Calculated properties

Compound	Space group	System	Theory	DOS at E_F [states/(eV atom)]
NiAl	Pm-3m	randomly placed Mg atoms on Al sites, 11.8 per 100 lattice sites, or 24% of the Al sites	r2SCAN on PBEsol geometries	0.46